amorphous Ga2O3, Ga atom (with a share of the trapped electrons; neighbours O at 1.91, 1.93 and 2.02 Å; nearest metal Ga at 2.40 Å; 1.63 Å from the defect) at an O vacancy holding one H (charge -1; as H on metal; the missing O was bonded to 3 Ga; nearest metals Ga at 1.6 Å, Ga at 1.9 Å, Ga at 2.1 Å, Ga at 3.2 Å and Ga at 3.4 Å) by LAK on r2SCAN geometries (remark: such values missed their lab check; a learned potential made the glass; metals trap two of the electrons; the sign means little, as η is near 1) => NQCC C_Q for Ga-71 -33.6 MHz, EFG asymmetry parameter η 0.87
Sb atom replacing Si at the coincident-lattice interface between tetragonal MoSi2(110) and the (0001) face of Ti, one solute per 0.71 nm² of interface, lattice-matched at 4:9 surface cells with a 0.1° twist, mismatch strain of 2.8% and 2.5% taken up by Ti by RPBE (remark: the same calculation in r2SCAN missed its lab check; an idealized interface, with no sites tried inside the Ti; a lower structure may exist; a lower, rearranged form isn't counted; the conductor would break within itself first) => change in Griffith work of interfacial separation per solute atom (Rice-Wang, negative if embrittling), solute on the MoSi2 fracture surface -1.56 eV
intermediate of the gas-phase oxidative addition RhCp + PH3 → RhH(PH2)Cp, spin multiplicity 3, containing both old and new bonds by ωB97X-D3(BJ) => entropy minus the summed entropies of the isolated reactants, all at 1 bar and 298 K -130.1 J/(mol K), net Hirshfeld charge on the first reactant moiety 0.04 e, total spin population on the atoms of the first reactant 1.69
amorphous Ga-Zn-O with Ga:Zn = 2:1, Ga atom (bonded to 4 O at 1.80 to 1.95 Å), quenched, defect-free, sample ID 7 by r2SCAN with semicore states (remark: such values missed their lab check; a learned potential made the glass) => NQCC C_Q for Ga-71 22.6 MHz
α-Al2O3 in R-3c, no. 167, substitutional Zr impurity at the Al site paired with a substitutional C impurity at the O site, charge +1, C1 symmetry, local vibrational mode: the only one by r2SCAN (remark: its lab check passed, but had no case like this; may lie within the host's longitudinal optical band) => harmonic vibrational frequency shift on substituting ¹³C for the defect's ¹²C -15.3 cm⁻¹
monoclinic HfO2, substitutional W impurity at the Hf site paired with a substitutional Sr impurity at the Hf site, charge +1, spin 1/2, about C1 symmetry, nucleus: Hf with 7 O at 2.02 to 2.24 Å, 3.08 Å from the atom with the most spin by r2SCAN on HSE06 geometries (remark: this charge is never the stable one; the isotropic part lacks core polarization) => A_iso(¹⁷⁷Hf) -8.08 MHz, ¹⁷⁷Hf anisotropic hyperfine parameter b (A∥ = a + 2b) -0.41 MHz
dissociation of adsorbed SiHBr3 into adsorbed SiHBr2 and Br on W(110) by harmonic transition-state theory on rev-vdW-DF2 (remark: this method missed its lab check on barriers; it probably has a faster way to split) => log10 kf(200 °C) in s⁻¹ 12.7, log10 kf(300 °C) in s⁻¹ 12.7, log10 kf(400 °C) in s⁻¹ 12.7, log10 of the reverse rate constant in s⁻¹ at 300 °C, per site at unit coverages -13.1, reactive sticking coefficient at 300 °C (log10) 0.0
V_O + H near the interface of a-HfO2 on a-SiO2, a-HfO2 side of interface 1, d = 2.0 Å by HISS (remark: one site in one model; not checked against measurements) => Eb(H) at constant q = 0 (vs. free H atom, Eb > 0 means bound) 2.41 eV
Ta segregated at the Σ9 (114)[1-10] symmetric tilt grain boundary in fcc Ir, Ir substitutional site, 0.6 Å off the boundary plane, 1 solute/1.25 nm² by r2SCAN (remark: this method missed its lab check) => solute segregation energy, referenced to a substitutional site in bulk Ir (negative values favour segregation) -0.32 eV
cubic MgO in Fm-3m, no. 225, substitutional Fe impurity at the Mg site, total magnetic moment 4 μB for q = 0 and 3 μB for q = -1 by HISS (remark: such values missed their lab check) => structural relaxation energy of the q = 0 state from the atomic positions of the q = -1 state 1.31 eV, Huang–Rhys factor in charge state 0, starting from the geometry of charge state -1 17, effective phonon energy ħΩ in charge state 0, along the 0/-1 configuration coordinate 73 meV, structural relaxation energy of the q = -1 state from the atomic positions of the q = 0 state 1.30 eV, Huang–Rhys factor in charge state -1, starting from the geometry of charge state 0 17, effective phonon energy ħΩ in charge state -1, along the 0/-1 configuration coordinate 72 meV
alpha-quartz SiO2, substitutional P impurity at the Si site paired with a substitutional B impurity at the Si site, total magnetic moment 0 μB for q = 0 and 1 μB for q = -1, metastable configuration at q = 0 by r2SCAN (remark: one charge is never the lowest (negative U); this method missed its lab check) => ε(0/−) − Ev 6.47 eV, Ec − ε(0/−) 0.13 eV
wurtzite AlN, substitutional Zn impurity at the Al site paired with a substitutional Zn impurity at the Al site, charge -1, spin 1/2, about Cs symmetry, nucleus: Zn with 4 N at 1.99 to 2.04 Å, part of the defect, 2.03 Å from the atom with the most spin by HSE06 => ⁶⁷Zn quadrupolar coupling constant CQ 20.0 MHz, EFG asymmetry parameter η 0.80, net spin within the atom's Voronoi cell 0.030 electrons, site-projected net spin of s character (PAW sphere) -0.007 electrons, p contribution to the site's PAW-sphere spin magnetisation 0.008 electrons, atomic d spin population ρd (PAW sphere) 0.033 electrons